Within transition-state theory on r²SCAN+rVV10, the reaction O-H* + Ti(OiPr)4 → O-Ti(OiPr)3* + iPrOH (first ligand exchange) on hydroxylated m-ZrO2(001) with 7.5 bridging OH groups per nm² (periodic surface cell, 1.07 nm²) (remark: this method missed its lab check on barriers; crowded by its periodic images; the products lie above the transition state) is found to have a log k (base 10, s⁻¹) referenced to the adsorbed state, T = 100 °C of 10.9, a log k (base 10, s⁻¹) referenced to the adsorbed state, T = 200 °C of 11.2, a log k (base 10, s⁻¹) referenced to the adsorbed state, T = 300 °C of 11.4 and a log k (base 10, s⁻¹) referenced to the adsorbed state, T = 400 °C of 11.5.

Within transition-state theory on RPBE//r²SCAN+rVV10, the reaction Br* + H* → HBr(g) (recombinative desorption) at an atom of a step's edge and the lower terrace's nearest (Si-Br and C-H) on otherwise H-passivated 4H-SiC(000-1) surface with bilayer-high steps (periodic surface cell, 2.62 nm²) (remark: r2SCAN+rVV10 missed its lab check on barriers; a spin crossing wasn't calculated; the products lie above the transition state) is found to have a common logarithm of the reaction rate constant over the barrier (s⁻¹) at T = 1100 °C of 1.7, a common logarithm of the reaction rate constant over the barrier (s⁻¹) at T = 1350 °C of 3.8 and a common logarithm of the reaction rate constant over the barrier (s⁻¹) at T = 1600 °C of 5.3.

Within transition-state theory on rev-vdW-DF2//r²SCAN+rVV10, the reaction O-H* + Si(OMe)4 → O-Si(OMe)3* + MeOH (first ligand exchange) on amorphous SiO2 with 4.1 OH groups per square nanometer (periodic surface cell, 1.45 nm²) (remark: r2SCAN+rVV10 missed its lab check on barriers; a higher saddle may lie on the way; one patch of a glass that a learned potential made) is found to have a log k (base 10, s⁻¹) referenced to the adsorbed state, T = 100 °C of -3.3, a log k (base 10, s⁻¹) referenced to the adsorbed state, T = 200 °C of 0.0, a log k (base 10, s⁻¹) referenced to the adsorbed state, T = 300 °C of 2.1 and a log k (base 10, s⁻¹) referenced to the adsorbed state, T = 400 °C of 3.6.

The reaction Si3H8(g) → Si2H5* + SiH3* (dissociative adsorption) at the two atoms of one dimer (bare Si and bare Si) on Si(001)-(2×1) with all other surface sites capped by H (periodic surface cell, 2.36 nm²) was studied in transition-state theory on r²SCAN+rVV10 (remark: this method missed its lab check on barriers; a lower path may exist), where its log k (base 10, s⁻¹) referenced to the adsorbed state, T = 800 °C equals 10.4 and its log k (base 10, s⁻¹) referenced to the adsorbed state, T = 1000 °C equals 10.8.

Within transition-state theory on RPBE//r²SCAN+rVV10, the reaction CH3* + H* → CH4(g) (recombinative desorption) at two bonded surface atoms (Si-CH3 and Ge-H) on Si(110) surface with its remaining dangling bonds terminated by H (periodic surface cell, 1.25 nm²) (remark: r2SCAN+rVV10 missed its lab check on barriers; a higher saddle may lie on the way) is found to have a common logarithm of the reaction rate constant over the barrier (s⁻¹) at T = 400 °C of -4.7, a common logarithm of the reaction rate constant over the barrier (s⁻¹) at T = 600 °C of -0.6, a common logarithm of the reaction rate constant over the barrier (s⁻¹) at T = 800 °C of 2.1 and a common logarithm of the reaction rate constant over the barrier (s⁻¹) at T = 1000 °C of 3.8.

The etch step (*Ge)2(*GeH)GeF + HF(g) + H2O(g) → (*Ge)2GeF2 + *GeH2 + H2O(g) (HF breaking the Ge-Ge dimer bond, with H2O as the proton's relay) on (2×1) Ge(100) with one hydrogen atom chemisorbed on each atom of the surface dimers (supercell cross-section 1.28 nm²) was studied in transition-state theory on HSE06-D3(BJ)//r²SCAN+rVV10 with a ωB97M-V cluster correction (remark: r2SCAN+rVV10 missed its lab check on barriers), where its decadic logarithm of the barrier-crossing rate constant in s⁻¹ from the adsorbed state at 25 °C equals -10.6, its decadic logarithm of the barrier-crossing rate constant in s⁻¹ from the adsorbed state at 250 °C equals -1.2 and its decadic logarithm of the barrier-crossing rate constant in s⁻¹ from the adsorbed state at 600 °C equals 3.8.

Within transition-state theory on ωB97M-V//r²SCAN+rVV10, the reaction Ru(dmbd)(CO)3 → Ru(dmbd)(CO)2* + CO (neutral ligand's displacement; dmbd = 2,3-dimethylbutadiene) on (0001)-oriented α-Al2O3 with a hydroxylated surface, 15.3 bridge-bonded OH per nm² (periodic surface cell, 1.37 nm²) (remark: not checked against measurements) is found to have a log k (base 10, s⁻¹) referenced to the adsorbed state, T = 100 °C of -6.9, a log k (base 10, s⁻¹) referenced to the adsorbed state, T = 200 °C of -2.4, a log k (base 10, s⁻¹) referenced to the adsorbed state, T = 300 °C of 0.4 and a log k (base 10, s⁻¹) referenced to the adsorbed state, T = 400 °C of 2.5.

The reaction MoO2Cl2 → MoO2Cl* + Cl* (dissociative adsorption) on uncovered Cu(100) surface (periodic surface cell, 1.01 nm²) was studied in transition-state theory on rev-vdW-DF2//r²SCAN+rVV10 (remark: r2SCAN+rVV10 missed its lab check on barriers), where its log k (base 10, s⁻¹) referenced to the adsorbed state, T = 100 °C equals 11.3, its log k (base 10, s⁻¹) referenced to the adsorbed state, T = 200 °C equals 11.6, its log k (base 10, s⁻¹) referenced to the adsorbed state, T = 300 °C equals 11.7 and its log k (base 10, s⁻¹) referenced to the adsorbed state, T = 400 °C equals 11.9.

The reaction N-H* + GaMe3 → N-GaMe2* + CH4 (first ligand exchange) on β-Si3N4(0001) with mixed NH2 (6.0 per nm²) and NH (6.0 per nm²) termination (periodic surface cell, 1.50 nm²) was studied in transition-state theory on r²SCAN+rVV10 (remark: this method missed its lab check on barriers), where its log k (base 10, s⁻¹) referenced to the adsorbed state, T = 300 °C equals 1.6 and its log k (base 10, s⁻¹) referenced to the adsorbed state, T = 400 °C equals 3.2.

The reaction O-H* + O-Ta(NMe2)4* → (O)2Ta(NMe2)3* + HNMe2 (later ligand exchange; following O-H* + Ta(NMe2)5 → O-Ta(NMe2)4* + HNMe2; the grafted Ta is bonded to two O of the surface) on amorphous InGaZnO4 with 6.9 OH groups per square nanometer (periodic surface cell, 1.16 nm²) was studied in transition-state theory on ωB97M-V//r²SCAN+rVV10 (remark: r2SCAN+rVV10 missed its lab check on barriers; a higher saddle may lie on the way; one patch of a glass that a learned potential made; the products lie above the transition state), where its common logarithm of the reaction rate constant over the barrier (s⁻¹) at T = 100 °C equals -2.5, its common logarithm of the reaction rate constant over the barrier (s⁻¹) at T = 200 °C equals 0.6, its common logarithm of the reaction rate constant over the barrier (s⁻¹) at T = 300 °C equals 2.6 and its common logarithm of the reaction rate constant over the barrier (s⁻¹) at T = 400 °C equals 4.0.

The reaction SiHCl3(g) → SiHCl2* + Cl* (dissociative adsorption; SiHCl2 goes to the Ge atom and Cl to the Si atom) at the two atoms of one dimer (bare Si and bare Ge) on otherwise H-covered Si0.75Ge0.25(001)-2×1, strained to the lattice of Si (−1.0%) (2.36 nm² cell) was studied in transition-state theory on ωB97M-V//r²SCAN+rVV10 (remark: r2SCAN+rVV10 missed its lab check on barriers; one random arrangement of the alloy), where its log k (base 10, s⁻¹) referenced to the adsorbed state, T = 800 °C equals 10.3 and its log k (base 10, s⁻¹) referenced to the adsorbed state, T = 1000 °C equals 10.5.

The reaction H* + H* → H2(g) (recombinative desorption) at neighbouring atoms of two dimers in one row (Ge-H and Ge-H) on otherwise clean Ge(001)-2×1 with one B atom as the first atom's dimer partner (periodic surface cell, 2.56 nm²) was studied in transition-state theory on r²SCAN+rVV10 (remark: this method missed its lab check on barriers), where its common logarithm of the reaction rate constant over the barrier (s⁻¹) at T = 300 °C equals 0.2, its common logarithm of the reaction rate constant over the barrier (s⁻¹) at T = 400 °C equals 2.1 and its common logarithm of the reaction rate constant over the barrier (s⁻¹) at T = 500 °C equals 3.6.

Within transition-state theory on r²SCAN+rVV10, the etch step *CoBr + *Br → CoBr2(g) (the Co is an adatom, and takes Br from the terrace) on Co(0001) + 1.2 Br nm⁻² (terrace) (0.84 nm^2 surface supercell) (remark: not checked against measurements; a higher saddle may lie on the way; the products lie above the transition state; the saddle may be that of another motion) is found to have a log10(k [s⁻¹]) of the activated step at 25 °C of 10.0, a log10(k [s⁻¹]) of the activated step at 250 °C of 11.3 and a log10(k [s⁻¹]) of the activated step at 600 °C of 11.9.

Within transition-state theory on r²SCAN+rVV10, the reaction O-H* + AlMe2(OiPr) → O-AlMe(OiPr)* + CH4 (first ligand exchange) on hydroxylated monoclinic HfO2(001), with 7.6 bridging OH per nm² (1.06 nm² cell) (remark: this method missed its lab check on barriers) is found to have a decadic logarithm of the unimolecular rate constant (s⁻¹) for reaction of the adsorbed complex at 100 °C of 4.2, a decadic logarithm of the unimolecular rate constant (s⁻¹) for reaction of the adsorbed complex at 200 °C of 6.1, a decadic logarithm of the unimolecular rate constant (s⁻¹) for reaction of the adsorbed complex at 300 °C of 7.4 and a decadic logarithm of the unimolecular rate constant (s⁻¹) for reaction of the adsorbed complex at 400 °C of 8.3.

Within transition-state theory on rev-vdW-DF2//r²SCAN+rVV10, the reaction CH3* → CH2* + H* (decomposition of an adsorbed fragment; the group's H moves to a surface C atom that is two bonds from its site) at two neighbouring top atoms (C-CH3 and bare C) on otherwise H-covered diamond(111) (slab area 0.88 nm² per cell) (remark: r2SCAN+rVV10 missed its lab check on barriers) is found to have a decadic logarithm of the unimolecular rate constant in s⁻¹ for barrier crossing at 700 °C of 7.9, a decadic logarithm of the unimolecular rate constant in s⁻¹ for barrier crossing at 900 °C of 8.8 and a decadic logarithm of the unimolecular rate constant in s⁻¹ for barrier crossing at 1100 °C of 9.4.

Within transition-state theory on ωB97M-V//r²SCAN+rVV10, the ligand transfer F* + B(CH3)3 → CH3* + BF(CH3)2, which hands CH3 to a top Zn atom (originally bonded to 4 F and 1 O) on fluorinated ZnO(10-10) in the wurtzite structure, 11.9×10¹⁴ F/cm² (1.34 nm^2 surface supercell) (remark: r2SCAN+rVV10 missed its lab check on barriers; the surface is metastable, as it has a lower form) is found to have a common logarithm of the elementary-step rate constant in s⁻¹ at 150 °C, referenced to the adsorbed state of 5.4, a common logarithm of the elementary-step rate constant in s⁻¹ at 250 °C, referenced to the adsorbed state of 6.8 and a common logarithm of the elementary-step rate constant in s⁻¹ at 350 °C, referenced to the adsorbed state of 7.8.

Within transition-state theory on HSE06-D3(BJ)//r²SCAN+rVV10, the reaction O-H* + InEt3 → O-InEt2* + C2H6 (first ligand exchange) on hydroxylated (110) face of rutile SnO2 with 4.7 terminal OH and 4.7 bridging OH per nm² (periodic surface cell, 1.29 nm²) (remark: r2SCAN+rVV10 missed its lab check on barriers; a lower path may exist; other bonds change too; sensitive to the slab's thickness) is found to have a log k (base 10, s⁻¹) referenced to the adsorbed state, T = 100 °C of 11.0, a log k (base 10, s⁻¹) referenced to the adsorbed state, T = 200 °C of 11.4, a log k (base 10, s⁻¹) referenced to the adsorbed state, T = 300 °C of 11.6 and a log k (base 10, s⁻¹) referenced to the adsorbed state, T = 400 °C of 11.8.

Within transition-state theory on RPBE//r²SCAN+rVV10, the ligand transfer F* + HCOOH → HCOO* + HF, which hands HCOO to a top Al atom (originally bonded to 5 F) on (01-12) surface of α-AlF3 at its pentacoordinate site (1.92 nm^2 surface supercell) (remark: r2SCAN+rVV10 missed its lab check on barriers; a lower path may exist) is found to have a common logarithm of the elementary-step rate constant in s⁻¹ at 150 °C, referenced to the adsorbed state of -7.6, a common logarithm of the elementary-step rate constant in s⁻¹ at 250 °C, referenced to the adsorbed state of -3.8 and a common logarithm of the elementary-step rate constant in s⁻¹ at 350 °C, referenced to the adsorbed state of -1.1.